{"compound": "ordered Mg0.5Hg0.5Te", "space_group": "Pmn2_1", "method": "PET-OMAD-S (machine-learned potential)", "remark": "without LO-TO splitting", "highest zone-center phonon frequency [cm⁻¹]": 256}
{"compound": "Ti2GaC MAX phase", "method": "PBEsol+DMFT", "theoretical band gap [eV]": 0.00}
{"compound": "Sc2Ru3Co", "space_group": "R-3m", "system": "under uniaxial strain of +1% in the [0001] direction", "method": "HSE06 hybrid DFT", "density of states within about 0.2 eV of the Fermi level [states/eV per atom]": 0.424, "spin polarisation near the Fermi level [%]": -21.77, "largest spin moment on one atom [μB]": 1.863}
{"compound": "ordered As2S1.5Te1.5", "space_group": "Cm", "method": "rev-vdW-DF2", "density [g/cm³]": 5.259, "mean distance to the nearest neighbour [Å]": 2.577, "lattice constant a [Å]": 18.86, "lattice constant b [Å]": 3.861, "lattice constant c [Å]": 6.819, "β of the conventional cell [°]": 97.91}
{"compound": "V2CoNiSi2", "space_group": "P-4m2", "system": "(001) in-plane biaxial strain of +1%", "method": "revTPSS", "remark": "doubtful", "net magnetic moment [μB per atom]": 0.13}
{"compound": "Fe5Co2Pt", "space_group": "R3m", "method": "MVS", "density of states within about 0.2 eV of the Fermi level [states/eV per atom]": 0.649, "spin polarisation near the Fermi level [%]": -60.49, "largest spin moment on one atom [μB]": 3.003}
{"compound": "PbSi4O9", "space_group": "C2", "method": "SCAN+rVV10", "formation energy [eV per atom]": -2.82}
{"compound": "Sr2CdH6", "space_group": "P-3m1", "method": "r2SCAN meta-GGA", "bulk modulus [GPa]": 49}